First-principles data

Within DFT-r2SCAN, an O atom (bonded to 1 In and 2 Ga; 2.96 Å from the defect) at an O vacancy with one H 2.1 Å away (charge -1; as H on metal; the missing O was bonded to 1 In and 2 Ga; the metals nearest to the vacant site are Ga at 1.6 Å, Ga at 1.6 Å, In at 2.3 Å, Ga at 3.5 Å and Ga at 3.8 Å) in amorphous indium gallium zinc oxide with an atomic ratio of In:Ga:Zn = 2:3:1 (remark: such values missed their lab check; a learned potential made the glass; metals trap two of the electrons, and in HSE06 such forms are almost never as stable as charge +1; the sign means little, as η is near 1) is found to have a C_Q(¹⁷O) of 4.39 MHz and an EFG asymmetry parameter η of 0.93.

Within r2SCAN with semicore states, an O atom (bonded to 1 In, 1 Ga and 1 Zn at 1.84 to 2.05 Å) in amorphous indium gallium zinc oxide with an atomic ratio of In:Ga:Zn = 2:1:2 (no defects, quench #5) (remark: such values missed their lab check; a learned potential made the glass) is found to have a C_Q(¹⁷O) of 5.57 MHz.

Within LAK on r2SCAN geometries, an O atom (bonded to 4 In; 3.00 Å from the defect) at interstitial H (charge -1; as a hydroxyl; nearest metals Zn at 2.5 Å, Zn at 2.7 Å, In at 2.8 Å, In at 2.8 Å and In at 2.9 Å) in amorphous indium-zinc oxide (5:1 In:Zn) (remark: such values missed their lab check; a learned potential made the glass; it may ionize in a larger cell; metals trap two of the electrons, and in HSE06 such forms are almost never as stable as charge +1; the sign means little, as η is near 1) is found to have a C_Q(¹⁷O) of 1.91 MHz.

An O atom (neighbours Ga at 1.95 Å (which has 5 O), In at 2.11 Å (6 O), In at 2.22 Å (6 O), In at 2.26 Å (6 O); 2.74 Å from the defect) at interstitial H (charge -1; as H on metal; nearest metals In at 1.9 Å, In at 1.9 Å, Ga at 2.6 Å, In at 3.2 Å and Ga at 3.3 Å) in amorphous In-Ga oxide (In:Ga = 2:1) was studied in DFT-r2SCAN (remark: such values missed their lab check; a learned potential made the glass; usually not the lowest form at this charge; includes a lasting rearrangement of the glass; the sign means little, as η is near 1), where its C_Q(¹⁷O) equals 1.89 MHz and its EFG asymmetry parameter η equals 0.98.

Within DFT-r2SCAN, an O atom (neighbours Zn at 2.01 Å (which has 4 O), In at 2.03 Å (4 O), In at 2.17 Å (6 O), In at 2.23 Å (6 O); 3.92 Å from the defect) at an O vacancy (charge +2; the missing O was bonded to 3 In and 1 Zn; nearest metals In at 2.3 Å, Zn at 2.4 Å, In at 2.7 Å, In at 2.8 Å and In at 3.0 Å) in amorphous indium-zinc oxide (2:1 In:Zn) (remark: such values missed their lab check; a learned potential made the glass; includes a lasting rearrangement of the glass) is found to have a C_Q(¹⁷O) of -3.26 MHz and an EFG asymmetry parameter η of 0.19.

Within HSE06 on r2SCAN geometries, an O atom (bonded to 1 In, 1 Ga and 2 Zn; 3.05 Å from the defect) at an O vacancy holding two H (charge +2; as one H on metal and a hydroxyl; the missing O was bonded to 3 In and 1 Zn; nearest metals In at 2.2 Å, In at 2.4 Å, Zn at 2.5 Å, In at 3.1 Å and In at 3.2 Å) in amorphous In-Ga-Zn oxide (In:Ga:Zn = 1:3:6) (remark: such values missed their lab check; a learned potential made the glass) is found to have a C_Q(¹⁷O) of 1.99 MHz.

An O atom (bonded to 2 In and 2 Zn; 3.27 Å from the defect) at an O vacancy with one H 4.1 Å away (charge -1; as H on metal; the missing O was bonded to 1 In and 3 Zn; the metals nearest to the vacant site are In at 1.4 Å, Zn at 1.8 Å, Zn at 2.1 Å, Zn at 2.7 Å and Zn at 3.3 Å) in amorphous In-Zn oxide (In:Zn = 1:3) was studied in DFT-r2SCAN (remark: such values missed their lab check; a learned potential made the glass; it may ionize in a larger cell; metals trap two of the electrons, and in HSE06 such forms are almost never as stable as charge +1), where its C_Q(¹⁷O) equals 2.69 MHz and its EFG asymmetry parameter η equals 0.79.

An O atom (bonded to 3 In; 3.36 Å from the defect) at an O vacancy holding one H (charge +1; as H on metal; the missing O was bonded to 1 In and 2 Ga; nearest metals Ga at 1.7 Å, In at 2.0 Å, Ga at 2.6 Å, Ga at 3.3 Å and In at 3.4 Å) in amorphous indium-gallium oxide (1:2 In:Ga) was studied in HSE06 on r2SCAN geometries (remark: such values missed their lab check; a learned potential made the glass), where its C_Q(¹⁷O) equals 5.16 MHz.

Within HSE06 on r2SCAN geometries, an O atom (bonded to 2 Ga; 3.18 Å from the defect) at an O vacancy (charge +2; the missing O was bonded to 3 Ga; nearest metals Ga at 1.6 Å, Ga at 2.5 Å, Ga at 2.7 Å, Ga at 3.2 Å and Ga at 3.3 Å) in glassy Ga2O3 (remark: such values missed their lab check; a learned potential made the glass) is found to have a C_Q(¹⁷O) of -6.30 MHz.

Within LAK on r2SCAN geometries, an O atom (bonded to 3 Ga; 1.76 Å from the defect) at interstitial H (charge -1; as a hydroxyl; nearest metals Ga at 2.3 Å, Ga at 2.5 Å, Ga at 2.6 Å, Ga at 2.7 Å and Ga at 2.7 Å) in amorphous indium-gallium oxide (1:5 In:Ga) (remark: such values missed their lab check; a learned potential made the glass; metals trap two of the electrons, and in HSE06 such forms are almost never as stable as charge +1; includes a lasting rearrangement of the glass) is found to have a C_Q(¹⁷O) of 3.27 MHz.

An O atom (bonded to 1 In and 2 Ga; 3.38 Å from the defect) at an O vacancy holding one H (charge +1; as H on metal; the missing O was bonded to 3 In and 1 Zn; nearest metals In at 2.0 Å, In at 2.1 Å, Zn at 2.5 Å, In at 2.6 Å and Zn at 3.2 Å) in amorphous In-Ga-Zn oxide (In:Ga:Zn = 2:1:3) was studied in DFT-r2SCAN (remark: such values missed their lab check; a learned potential made the glass), where its C_Q(¹⁷O) equals 4.89 MHz and its EFG asymmetry parameter η equals 0.27.

Within LAK on r2SCAN geometries, an O atom (bonded to 1 In and 2 Ga at 1.87 to 2.18 Å) in amorphous indium-gallium oxide (1:1 In:Ga) (no defects, quench #7) (remark: such values missed their lab check; a learned potential made the glass; the sign means little, as η is near 1) is found to have a C_Q(¹⁷O) of -4.27 MHz.

Within r2SCAN with semicore states, an O atom (bonded to 3 In and 1 Zn at 1.99 to 2.29 Å) in amorphous indium gallium zinc oxide with an atomic ratio of In:Ga:Zn = 10:1:1 (no defects, quench #6) (remark: such values missed their lab check; a learned potential made the glass) is found to have a C_Q(¹⁷O) of 2.06 MHz.

Within LAK on r2SCAN geometries, an O atom (bonded to 3 Ga at 1.85 to 1.96 Å) in amorphous Ga-Zn oxide (Ga:Zn = 2:1) (defect-free, quenched sample 6) (remark: such values missed their lab check; a learned potential made the glass) is found to have a C_Q(¹⁷O) of 4.08 MHz.

An O atom (bonded to 3 In and 1 Ga; 2.59 Å from the defect) at an O vacancy with one H 3.9 Å away (charge -1; as H on metal; the missing O was bonded to 1 In, 2 Ga and 1 Zn; the metals nearest to the vacant site are Ga at 1.8 Å, In at 2.0 Å, In at 2.2 Å, Zn at 2.5 Å and In at 3.2 Å) in amorphous In-Ga-Zn oxide (In:Ga:Zn = 1:2:1) was studied in HSE06 on r2SCAN geometries (remark: such values missed their lab check; a learned potential made the glass; the structure isn't a minimum in HSE06; metals trap two of the electrons, and in HSE06 such forms are almost never as stable as charge +1), where its C_Q(¹⁷O) equals 1.61 MHz.

Within LAK on r2SCAN geometries, an O atom (bonded to 2 In and 1 Zn; to 2 In, 1 Ga and 1 Zn without the defect; 2.87 Å from the defect) at an O vacancy (charge +2; the missing O was bonded to 2 Ga and 2 Zn; nearest metals Ga at 2.0 Å, Zn at 2.4 Å, Ga at 2.8 Å, Zn at 2.9 Å and Zn at 3.3 Å) in amorphous indium gallium zinc oxide with an atomic ratio of In:Ga:Zn = 1:4:1 (remark: such values missed their lab check; a learned potential made the glass) is found to have a C_Q(¹⁷O) of -2.03 MHz.

An O atom (neighbours Zn at 1.91 Å (which has 4 O), Zn at 1.92 Å (4 O), Zn at 1.92 Å (4 O), Zn at 2.41 Å (4 O); 2.79 Å from the defect) at interstitial H (charge -1; as H on metal; nearest metals Zn at 1.6 Å, Zn at 1.6 Å, Zn at 2.8 Å, Zn at 2.9 Å and Zn at 3.2 Å) in amorphous gallium-zinc oxide (1:5 Ga:Zn) was studied in HSE06 on r2SCAN geometries (remark: such values missed their lab check; a learned potential made the glass; usually not the lowest form at this charge; includes a lasting rearrangement of the glass), where its C_Q(¹⁷O) equals 2.33 MHz and its EFG asymmetry parameter η equals 0.34.

Within r2SCAN with semicore states, an O atom (bonded to 1 Ga and 3 Zn at 1.86 to 2.22 Å) in amorphous Ga-Zn oxide (Ga:Zn = 1:1) (defect-free, quenched sample 3) (remark: such values missed their lab check; a learned potential made the glass) is found to have a C_Q(¹⁷O) of 3.54 MHz.

Within DFT-r2SCAN, an O atom (bonded to 3 Ga; 2.64 Å from the defect) at interstitial H (charge -1; as H on metal; nearest metals Ga at 1.6 Å, Ga at 2.1 Å, Ga at 2.5 Å, Ga at 3.0 Å and Ga at 3.7 Å) in amorphous Ga-Zn oxide (Ga:Zn = 5:1) (remark: such values missed their lab check; a learned potential made the glass; usually not the lowest form at this charge; includes a lasting rearrangement of the glass; the sign means little, as η is near 1) is found to have a C_Q(¹⁷O) of -4.62 MHz and an EFG asymmetry parameter η of 0.94.

Within HSE06 on r2SCAN geometries, an O atom (bonded to 1 In and 3 Zn; 3.81 Å from the defect) at interstitial H (charge -1; as a hydroxyl; nearest metals Zn at 2.5 Å, In at 2.8 Å, Zn at 2.9 Å, Zn at 3.1 Å and In at 3.1 Å) in amorphous indium-zinc oxide (1:2 In:Zn) (remark: such values missed their lab check; a learned potential made the glass; it may ionize in a larger cell; metals trap two of the electrons, and in HSE06 such forms are almost never as stable as charge +1) is found to have a C_Q(¹⁷O) of 4.00 MHz.

An O atom (bonded to 1 In, 1 Ga and 1 Zn; 2.51 Å from the defect) at an O vacancy holding one H (charge +1; as H on metal; the missing O was bonded to 1 In and 2 Ga; nearest metals Ga at 1.7 Å, Ga at 2.2 Å, In at 2.3 Å, In at 3.0 Å and Zn at 3.4 Å) in amorphous indium gallium zinc oxide with an atomic ratio of In:Ga:Zn = 2:1:1 was studied in DFT-r2SCAN (remark: such values missed their lab check; a learned potential made the glass), where its C_Q(¹⁷O) equals -3.04 MHz and its EFG asymmetry parameter η equals 0.77.

An O atom (bonded to 3 Ga; 2.67 Å from the defect) at interstitial H (charge -1; as H on metal; nearest metals Ga at 1.6 Å, Zn at 1.8 Å, Ga at 2.9 Å, Ga at 3.2 Å and In at 3.4 Å) in amorphous In-Ga-Zn oxide (In:Ga:Zn = 3:2:1) was studied in DFT-r2SCAN (remark: such values missed their lab check; a learned potential made the glass; usually not the lowest form at this charge), where its C_Q(¹⁷O) equals 6.28 MHz and its EFG asymmetry parameter η equals 0.09.

Within DFT-r2SCAN, an O atom (bonded to 4 In; 3.83 Å from the defect) at interstitial H (charge -1; as a hydroxyl; nearest metals Ga at 2.3 Å, In at 2.4 Å, Ga at 2.6 Å, In at 2.6 Å and In at 3.4 Å) in amorphous indium-gallium oxide (3:1 In:Ga) (remark: such values missed their lab check; a learned potential made the glass; it may ionize in a larger cell; metals trap two of the electrons, and in HSE06 such forms are almost never as stable as charge +1) is found to have a C_Q(¹⁷O) of 1.81 MHz and an EFG asymmetry parameter η of 0.84.

Within DFT-r2SCAN, an O atom (bonded to 4 Zn; 3.68 Å from the defect) at an O vacancy (charge +2; the missing O was bonded to 1 Ga and 3 Zn; nearest metals Zn at 2.1 Å, Ga at 2.3 Å, Zn at 2.5 Å, Zn at 2.7 Å and Zn at 2.9 Å) in amorphous gallium-zinc oxide (1:2 Ga:Zn) (remark: such values missed their lab check; a learned potential made the glass; includes a lasting rearrangement of the glass) is found to have a C_Q(¹⁷O) of 2.68 MHz and an EFG asymmetry parameter η of 0.40.